DFT results

Formula; Symmetry; Theory; Remark; Result
AuCrS2; P2/c; r2SCAN meta-GGA; not the ground state; "aggregate shear-wave velocity V_S 2.293 km s⁻¹; Debye temperature from elastic constants 287.5 K"
Re2AlGaSi2; I-4m2, #119; HSE06 hybrid DFT; -; calculated energy gap 0.98 eV